First-principles data

At the HSE06 on r2SCAN geometries level, an O atom (bonded to 2 In and 2 Zn; 3.46 Å from the defect) at interstitial H (charge +1; as a hydroxyl; nearest metals Zn at 2.4 Å, Zn at 2.4 Å, In at 2.7 Å, In at 2.8 Å and In at 2.8 Å) in a-In–Ga–Zn–O with cation ratio In:Ga:Zn = 2:1:3 (remark: such values missed their lab check; a learned potential made the glass) shows a ¹⁷O C_Q of -1.45 MHz.

According to r2SCAN+rVV10//rev-vdW-DF2, Si2H6 on Mo(110) with 5.3 preadsorbed Cl atoms per nm² (slab area 1.12 × 10⁻¹⁴ cm² per cell) (remark: the same calculation in rev-vdW-DF2 missed its lab check on clean surfaces; an adsorbate has partly split; it may split as it lands) has an adsorption energy E_ads (negative = bound) of -3.08 eV.

At the PBE0-D3(BJ)/SMD//B3LYP-D4 level, the attack of aqueous OH⁻ on the SiGe cluster model GeH(GeH3)(SiH3)-GeH3 with cleavage of the Ge–Ge bond (3 extra explicit H2O, [etchant] = 1 M, direct route, no adduct) (remark: this method missed its lab check; the change with temperature is unreliable; ωB97M-V's barriers for Ge and SiGe are far above those from measured etch rates) shows a log10 of the Eyring rate constant per bond (s⁻¹) at 80 °C and 1 M etchant of -5.3.

At the RPBE on rescaled rev-vdW-DF2 geometries level, In in place of one Ni atom 4.0 Å below the Ni/Si-terminated NiSi(111) surface (axes b < a < c) (remark: the same calculation in rev-vdW-DF2 missed its lab check on pure metals; metastable, as a structure with a displaced host atom lies over 1 eV lower) shows an In_Ni defect formation energy with chemical potentials from gas-phase InH3 minus 3/2 H2 for In and the ferromagnetic elemental solid for Ni of 1.80 eV.

At the r2SCAN level, a Na-for-Ga substitution (Na_Ga) in wurtzite GaN (P63mc, no. 186) (lowest-energy configuration for each charge state) (remark: not checked against measurements) shows a lowest eigenvalue of the elastic dipole tensor in charge state -1, with the Fermi level at the VBM (positive for lattice expansion) of 7.1 eV, a median eigenvalue of Pij for q = -1 and EF = Ev (positive = lattice expansion) of 10.0 eV and a largest elastic dipole eigenvalue at charge -1, Fermi energy at the valence-band maximum (positive if the lattice expands) of 11.3 eV.

At the r2SCAN level, an O atom (bonded to 2 In and 1 Ga; 2.89 Å from the defect) at an O vacancy (charge +2; the missing O was bonded to 3 In and 1 Ga; nearest metals Ga at 2.2 Å, In at 2.3 Å, In at 2.4 Å, In at 2.5 Å and Zn at 3.2 Å) in amorphous In-Ga-Zn oxide (In:Ga:Zn = 3:1:2) (remark: such values missed their lab check; a learned potential made the glass) shows a ¹⁷O C_Q of 3.83 MHz and an asymmetry parameter of the nuclear quadrupole interaction of 0.53.

At the dielectric-dependent range-separated hybrid r2SCAN level, nitrogen adatom on a single layer of InSe in vacuum, with no substrate shows a q at EF = E_VBM + Eg/2 of 0.00 e, a q_max (stable charge states) of 1 e and a lowest thermodynamically stable charge state of -1 e.

According to r2SCAN+rVV10, single Co atom on suspended single-layer InSe with one V_Se in the top face (adsorbed state reached from the upper face, periodic substrate layer of 63 atoms) has a HOMO energy relative to the vacuum level on the atom's side of -5.35 eV and an ε_LUMO relative to E_vac on the atom's side of -4.53 eV.

According to transition-state theory on rev-vdW-DF2//r2SCAN+rVV10, the reaction Hf(NEtMe)4 → C12H31HfN4* + H* (by C-H scission, with the H going to the surface's N; Hf(NEtMe)4 = tetrakis(ethylmethylamido)hafnium) on bare TiN(100) (1.16 nm² cell, gas at 10 Pa) (remark: this method missed its lab check on sticking probabilities; crowded by its periodic images; with estimated vibrations) has a log10 of the surface reaction rate constant relative to the adsorbed state, k in s⁻¹, T = 250 °C of 2.1.

At the ωB97M-V//ωB97X-D3(BJ) level, the gas-phase dissociative electron attachment e⁻ + SiF2(OEt) → SiF2⁻ + OEt (remark: not checked against measurements; a structure keeps a stray imaginary mode) shows a thermochemical threshold at 0 K of 2.40 eV.

At the r2SCAN level, O impurity at the coincidence interface of (111)-oriented Ir and (0001)-oriented Ti (1.02 nm² of interface per solute atom, supercell with 16:13 surface cells, rotation angle 13.9°, in-plane strains in Ti of 2.7% and 2.7%) (remark: not checked against measurements; an idealized interface, with no sites tried inside the Ti; the interface's composition is only metastable; a lower structure may exist; a lower, rearranged form isn't counted) shows a solute segregation energy to the lowest-energy site from a substitutional site in bulk Ir (negative if bound) of -6.74 eV.

According to LAK on r2SCAN geometries, an O atom (bonded to 1 In, 1 Ga and 1 Zn at 1.83 to 2.05 Å) in amorphous InGaZnO4 with a low mass density of 4.75 g cm⁻³ (pristine, quenched model 1) (remark: such values missed their lab check; a learned potential made the glass) has a ¹⁷O C_Q of 3.99 MHz.

At the RPBE at r2SCAN's lattice level, As on Si's site next to interstitial N in diamond cubic Si (Fd-3m) (charge 0, Cs symmetry, local vibrational mode: the 3rd highest of 3) shows a harmonic vibrational frequency (64-site supercell, single k-point) of 559 1/cm.

According to r2SCAN, an In atom (bonded to 5 O; 3.05 Å from the defect) at an O vacancy holding two H (charge +2; as one H on metal and a hydroxyl; the missing O was bonded to 3 In; nearest metals In at 2.1 Å, In at 2.5 Å, Zn at 2.8 Å, In at 2.9 Å and Zn at 3.4 Å) in a-In–Ga–Zn–O with cation ratio In:Ga:Zn = 4:2:3 (remark: such values missed their lab check, which had only other elements; a learned potential made the glass) has a QCC C_Q for In-115 of 315 MHz and an asymmetry parameter of the nuclear quadrupole interaction of 0.41.

At the r2SCAN+rVV10 level, a free-standing (100)-cut membrane of rutile-structured TiO2 (P42/mnm) comprising 6 cationic layers (2×2 surface unit cell, area 54 Å², H2O adsorbed on both sides, 1 on each) (remark: not checked against measurements) shows an in-plane polar displacement of cations relative to anions at the film centre (magnitude) of 0.083 Å and an unsigned cation–anion polar displacement along the film normal at mid-thickness of 0.000 Å.

At the optB88-vdW//r2SCAN+rVV10 level, the reaction HfCp(NMe2)3 → C11H22HfN3* + H* (by C-H scission; HfCp(NMe2)3 = (cyclopentadienyl)tris(dimethylamido)hafnium) at a full inhibitor layer of benzotriazole (bound by benzotriazole → C6H4N3* + ½ H2; 4.7 per nm²), less one molecule per cell, on bare Cu(111) (1.48 nm² cell) (remark: not checked against measurements; a product has no bond to the surface, and might desorb; the inhibitors move aside, over an unknown barrier) shows a reaction energy to the adsorbed products, relative to the separated reactants of -0.40 eV.

According to a collision-limit estimate on ωB97M-V//PBE0-D3(BJ), the gas-phase reaction CH3 → CH2 + H (remark: not checked against measurements) has an upper bound on log10(k∞/s⁻¹) at 200 °C of -34.4, an upper bound on log10(k∞/s⁻¹) at 300 °C of -25.4 and an upper bound on log10(k∞/s⁻¹) at 400 °C of -19.1.

At the r2SCAN on r2SCAN+rVV10 geometries level, a surface Ni atom (bonded to 6 Al and 4 Ni, and to Mo of the adsorbate; 0.1 Å below the adsorbate-free surface's top heavy atom; one of 2 alike) beside reacted Mo(CO)6 (split into C5MoO5 (on Al and Ni) and CO (on Ni)) on NiAl(110) (clean surface) (adsorbate coverage of 1.08 per nm²) (remark: other products may be lower) shows a Bader effective charge of nickel in the ground state of -1.63 e and a net Bader charge of the core-ionized nickel atom, core-hole charge included of -0.81 e.

According to ωB97M-V/C-PCM//B3LYP-D4, the Si–O bond-breaking reaction in H2SO4-assisted aqueous hydrolysis of a low-k organosilicate, modeled by the Si(CH3)3-OSiH3 cluster (3 additional explicit water molecules, 1 M preassociated etchant, associative pathway) (remark: this method missed its lab check) has a Gibbs free energy of the reactant complex relative to the separated reactants at 25 °C of 20.5 kJ mol⁻¹, a Gibbs free energy of the first transition state (Si-O bond formation and H transfer) relative to the separated reactants at 25 °C of 86.2 kJ mol⁻¹, a G(adduct intermediate) − G(separated reactants) at 25 °C of 82.0 kJ mol⁻¹, a Gibbs free energy of TS2 (Si–O bond cleavage with H transfer) relative to the separated reactants at 25 °C of 82.5 kJ mol⁻¹ and a G(product complex) − G(separated reactants) at 25 °C of 35.5 kJ mol⁻¹.

At the PBE0-D3(BJ)//ωB97X-D3(BJ) level, the gas-phase dissociation MoF(NH2) → Mo(NH2) + F (remark: not checked against measurements; a structure keeps a stray imaginary mode) shows a bond dissociation energy (BDE) at 0 K of 5.46 eV.

At the RPBE on r2SCAN geometries level, a Mg-for-Sc substitution (Mg_Sc) in Al3Sc (Pm-3m, no. 221) (remark: not checked against measurements) shows a solution energy of Mg relative to bulk Mg and bulk Sc of 2.08 eV.

At the PBEsol (partly with r2SCAN force constants) + T-matrix and Boltzmann transport level, a substitutional O dopant (O_Ge) in α-Ge (1E20 defects/cm3 of charge -2, O shifted off its lattice site (interstitial-like, adjacent vacancy), phonon scattering by carriers not included) (remark: the same calculation in r2SCAN missed its lab check on dopants that give free carriers; rough, as its electronic state depends on the k-points; the host's gap nearly or wholly closes in this functional; rough, as it relaxed to another structure than r2SCAN's; that move may be an artifact of one k-point; rough, as its distortion may be an artifact of one k-point) shows a LTC at 300 K with a 20 nm boundary MFP of 4.74 W/m·K, a LTC at 300 K with a 100 nm boundary MFP of 7.37 W/m·K and a LTC at 300 K with a 1000 nm boundary MFP of 9.94 W/m·K.

According to optB88-vdW//rev-vdW-DF2, the reaction SiClI3* → SiClI2* + I* on Si-terminated tetragonal MoSi2(112) (remark: the same calculation in rev-vdW-DF2 missed its lab check; an adsorbate has partly split; the saddle is mainly another motion than the bond's breaking; further bonds break past the saddle) has a forward barrier Ea,fwd, referenced to the adsorbed reactant of 0.12 eV.

At the HSE06 level, a complex of the O vacancy and the Zn vacancy (V_O–V_Zn) in wurtzite ZnO (P63mc, no. 186) (charge +1, spin 1/2, about C1 symmetry, nucleus: Zn with 4 O at 1.93 to 1.99 Å, 1.99 Å from the atom with the most spin) shows a ⁶⁷Zn quadrupolar coupling constant CQ of 15.3 MHz, a nuclear quadrupole coupling asymmetry η of 0.51, a ∫(ρ↑ − ρ↓) dV over the atom's Voronoi cell of 0.006 electrons, a spin-up minus spin-down s occupation in the atom's PAW sphere of -0.005 electrons, an atomic p spin population ρp (PAW sphere) of -0.006 electrons and a d-orbital spin population in the atom's PAW sphere of 0.017 electrons.

According to r2SCAN, a Zn atom (neighbours O at 1.93, 2.00, 2.15 and 2.17 Å; H at 1.73 Å; nearest metal Ga at 2.74 Å; 1.73 Å from the defect) at an O vacancy holding one H (charge 0; as H on metal; the missing O was bonded to 2 Ga and 1 Zn; nearest metals Ga at 1.8 Å, Zn at 2.0 Å, Ga at 2.4 Å, Zn at 2.5 Å and Zn at 3.1 Å) in a-In–Ga–Zn–O with cation ratio In:Ga:Zn = 1:3:6 (remark: a learned potential made the glass; it may ionize in a larger cell; this form is never the stable one in HSE06) has a s-like net spin within the atom's PAW radius of 0.016 electrons, a p-electron spin moment of the atom within its PAW sphere of 0.017 electrons and a d-projected spin population within the atomic PAW sphere of 0.011 electrons.

At the rev-vdW-DF2 with spin-orbit coupling level, an AbA–CbC bilayer heterostructure with WSe2 beneath H-WSTe (atomic planes Te, W, S from the top down) (stacking sequence read from the bottom up, capital letters denote anions, lattice-matched by strain) (remark: not checked against measurements) shows a valence-band maximum (VBM) at K vs. vacuum above the slab of -3.790 eV, a fraction of the VBM probability density in layer 1 from the bottom of 99 %, a fraction of the VBM probability density in layer 2 from the bottom of 1 %, a conduction band edge at a fraction 0.56 of the path from Γ to K with respect to the vacuum level above the slab of -3.339 eV, a projected weight of the lowest-energy conduction band state on layer 1 from the bottom of 4 % and a projected weight of the lowest-energy conduction band state on layer 2 from the bottom of 96 %.

According to r2SCAN, amorphous Si4O5N2 with one added Zn atom (total charge 0, sample mean over the set of cells) (remark: not checked against measurements; a learned potential made the glass) has an energy barrier to migrate 10 Å from the most stable site of 2.15 eV.

At the r2SCAN level, Zr substituting for Ga at an intrinsic stacking fault (ISF) on (111) in GaSb (F-43m, no. 216) (defect charge of +1) shows a net atomic charge of Zr from Bader analysis, site nearest the fault plane of 1.55 e, a d_min(Zr–X) at the site nearest the fault plane, X = any neighboring atom of 2.81 Å, a Bader charge of Zr far from the fault of 1.55 e and a nearest-neighbor distance of Zr far from the fault of 2.807 Å.

At the rev-vdW-DF2 level, the TaSi2(10-12) slab with one Ga atom substituted at the Ta site 1.2 Å below its Si-terminated surface (optimized geometry has Ga off its nominal site) shows a Ga z-coordinate relative to the top atoms of the clean slab (positive towards vacuum) of -0.44 Å, a Ga displacement from the ideal lattice site of 0.88 Å, a nearest Ga–Si separation of 2.71 Å, a nearest Ga–Ta separation of 3.07 Å, a Ga Bader charge of 0.23 e and a maximum atomic displacement d_max in the host of 0.81 Å.

According to RPBE-D3//r2SCAN+rVV10, pyridine adsorbed on hydroxylated hexagonal La2O3(0001), with 10.0 OH per nm² (coverage 0.83 per nm², intact) (remark: not checked against measurements; one of several forms of this termination; the surface is metastable, as it has a lower form) has an adsorption energy (negative if bound) of -0.60 eV.

At the r2SCAN on HSE06 geometries level, a Mg-for-Hf substitution (Mg_Hf) in ordered Hf0.5Zr0.5O2 (Pc, no. 7) (polar orthorhombic phase, Hf and Zr in alternate (001) planes, charge -1, spin 1/2, about C1 symmetry, nucleus: Mg with 6 O at 2.10 to 2.21 Å, part of the defect, 2.11 Å from the atom with the most spin) shows a ²⁵Mg nuclear quadrupole coupling constant of 4.88 MHz and a ∫(ρ↑ − ρ↓) dV over the atom's Voronoi cell of -0.005 electrons.

At the LAK on r2SCAN geometries level, an O atom (bonded to 4 Ga; 3.40 Å from the defect) at an O vacancy holding one H (charge +1; as H on metal; the missing O was bonded to 3 Ga; nearest metals Ga at 1.8 Å, Ga at 2.3 Å, Ga at 2.8 Å, Ga at 3.0 Å and Ga at 3.1 Å) in a-In–Ga–Zn–O with cation ratio In:Ga:Zn = 1:4:1 (remark: such values missed their lab check; a learned potential made the glass) shows a ¹⁷O C_Q of 2.97 MHz.